First-principles data

| crystal | space group | system | functional | net spin on the atom (in its Voronoi cell) [electrons] | net s spin on the atom (in its PAW sphere) [electrons] | net p spin on the atom (in its PAW sphere) [electrons] | net d spin on the atom (in its PAW sphere) [electrons] |
|---|---|---|---|---|---|---|---|
| 4H-SiC | P63mc, No. 186 | phosphorus–magnesium complex (P_C–Mg_Si), 4H polytype, charge 0, spin 1/2, on the quasi-cubic site of C and the quasi-cubic site of Si, about Cs symmetry, nucleus: Si with 3 C at 1.86 to 1.88 Å and 1 P at 2.15 Å, 5.21 Å from the atom with the most spin | HSE06 hybrid DFT | 0.012 | 0.001 | 0.006 | 0.001 |